DFT results

C8H26Ga2N4 (space group P-1, no. 2) by r2SCAN+rVV10 → calculated lowest direct band-gap energy E_dir 3.950 eV
ZnSnAsP (space group I212121, no. 24), +3.6% uniaxial strain along [100] by HSE06 → calculated lowest direct band-gap energy E_dir 1.021 eV, hole effective mass mh* harmonically averaged over directions 0.156 m_0, energy relative to the unstrained structure 6.649 meV/atom, uniaxial stress (+ tensile, − compressive) 2.625 GPa